Computed values

formula  space group  method  remark  formation energy per atom [eV per atom]
rhombohedral Ba3Mg3SbAs2H3  R3  DFT-HSE06  -  -0.9
tetragonal Li3BiS4  I-42m  mBEEF  doubtful: it includes the strain energy of another functional's geometry  -0.9
trigonal Ru3P2  P-3m1  DFT-r2SCAN  -  -0.6
tetragonal NaH4WNS4  I-4  r2SCAN+D3(BJ)  -  -0.6
triclinic Cu2HgGeTeSSe2  P1  DFT-HSE06  -  -0.3
NaAlSnTe3Se  P1  AM05  -  -0.5
orthorhombic Zr2Ag3Ge  Pmm2  DFT-r2SCAN  -  -0.2
orthorhombic Cu2GeSe2Te  Imm2  GAM  -  -0.1
Hf2VS3Te3  P3m1  rVV10  -  -1.0
trigonal Mg2ZnPb3Se3Te3  P31m  PET-MAD-S 1.6 (machine-learned potential)  -  -0.8
HfPd2Si  P63/mmc  DFT-PBEsol  -  -0.8
Zn2InGa3O8  R-3m  WC  doubtful: it includes the strain energy of another functional's geometry  -1.8